First-principles data

1. arsenic vacancy near the interface of (110)-oriented GaAs with HfO2, depth 0.9 Å into GaAs from interface 1 (top GaAs(110)/HfO2 interface), bonded to 3 Ga and 1 Hf: TASK (remark: one site in one model; one charge is only metastable; includes a wider rearrangement of the stack; not converged with the cell's size; the same calculation in HSE06 missed its lab check) (+3/+1) charge transition level above the VBM of GaAs -0.44 eV, (+2/+1) charge transition level above the VBM of GaAs -0.91 eV
2. O interstitial near the interface between Al2O3 and Ga-terminated GaAs(001), 2.4 Å into the GaAs from interface 2, the lower cation-terminated (001) face of GaAs against Al2O3, bonded to 1 As + 1 Ga at charge 0, bonded to 4 Ga at charge -2: TASK (remark: one site in one model; a metastable level in HSE06; its depth differs with its charge; the same calculation in HSE06 missed its lab check) (-1/-2) charge transition level above the VBM of GaAs 0.06 eV
3. an As vacancy near the interface of pseudomorphic Al0.25Ga0.75As on GaAs(001), 9.2 Å into the GaAs from interface 1, at a site bonded to 4 Ga: TASK (remark: one site in one model; a metastable level in HSE06; the defect moves or rebonds away from this site; not converged with the cell's size; the same calculation in HSE06 missed its lab check) (-1/-2) charge transition level above the VBM of GaAs 1.00 eV, (-2/-3) charge transition level above the VBM of GaAs 0.57 eV
4. an As vacancy near the interface of pseudomorphic In0.5Ga0.5P on GaAs(001), 4.9 Å into the GaAs from interface 1, at a site bonded to 4 Ga: HSE06 (remark: one site in one model; a metastable level; the defect moves or rebonds away from this site; not converged with the cell's size; this method missed its lab check) (-1/-2) charge transition level above the VBM of GaAs 1.17 eV, thermodynamic transition level (-1/-2), energy below the conduction band edge of GaAs 0.08 eV, (-1/-2) charge transition level above the VBM of In0.5Ga0.5P 1.52 eV, thermodynamic transition level (-1/-2), energy below the conduction band edge of In0.5Ga0.5P 0.24 eV, (-2/-3) charge transition level above the VBM of GaAs 0.72 eV, thermodynamic transition level (-2/-3), energy below the conduction band edge of GaAs 0.53 eV